vdW-DF3-opt2 predicts that Hf4O4TeS3 (space group I4mm) (I4mm order with 43% unlike pairs) (remark: doubtful: it includes the strain energy of another functional's geometry) has a total energy with respect to the I4mm configuration with 57% unlike-atom pairs of 0.009 meV atom⁻¹.